{"compound": "B-doped a-Ti₀.₅₀Si₀.₅₀/Si contact (sample 1, dopant on Si site 1 in plane 4, with 4 Si neighbors)", "method": "HSE06 + SOC", "E_seg (bulk → site) [eV]": -1.09, "shift in the Schottky barrier for electrons [eV]": 0.622}